Simulation summary

r²SCAN predicts that a neutral Cu vacancy (next to 12 Cu, 1 La and 1 Ni) in LaNiCu11 (space group P-1) (26-atom cell, from the pure elements) has a formation energy E_f of 0.9 eV.
r²SCAN predicts that a titanium-for-gold substitution in A15 Ta3Au (space group Pm-3n, cubic) (substituted fraction x = 1/8) has a density of states N(E) averaged over approximately EF ± 0.4 eV of 0.973 states/eV per atom.
LDA predicts that a neutral Al vacancy (next to 8 Al, 1 Mo and 3 Ta) in TaMoCuAl8 (space group Cm) (33-atom cell) has a density of states N(E) averaged over approximately EF ± 0.4 eV of 0.334 states/eV per atom.
MS-B86bl gives FeZn2Al3Ga3 (space group P-62m, hexagonal) a density of states N(E) averaged over approximately EF ± 0.4 eV of 0.440 states/eV per atom.
r²SCAN predicts that the (10-10) facet of Pd2AgSn2 (space group P-3m1, trigonal) (7.8 Å thick) has a computed energy gap of 0.0 eV.
BEEF-vdW predicts that the (11-20) facet of HgInPSe (space group R3m, rhombohedral) (12.6 Å thick) has an E_vac − E_CBM of 4.8 eV.
HSE gives BeAg2SnSe4 (space group I-4) a computed largest gap near EF of 1.462 eV and a computed E_LUMO − E_HOMO of 1.462 eV.
LDA gives VWIr2 (space group P4/mmm) a density of states N(E) averaged over approximately EF ± 0.4 eV of 0.816 states/eV per atom.
r²SCAN predicts that Fe3CuSb12 (space group R-3, rhombohedral) has an a-axis length of 12.92 Å and a c-axis length of 7.953 Å.
r²SCAN predicts that a copper-for-rhodium substitution in Mg3Rh3In (space group R-3m, rhombohedral) (substituted fraction x = 1/12) has a density of states N(E) averaged over approximately EF ± 0.4 eV of 0.273 states/eV per atom.
r²SCAN gives AuRhO2 (space group P63/mmc) a computed energy gap of 0.7 eV.
GGA-PBEsol gives the (11-20) facet of Ru2IrCo4 (space group R3m, rhombohedral) (6.5 Å thick) a mean nearest-neighbor separation of 2.394 Å, a film thickness t from the outermost nuclear positions of 5.133 Å and a shortest interatomic contact of 2.323 Å.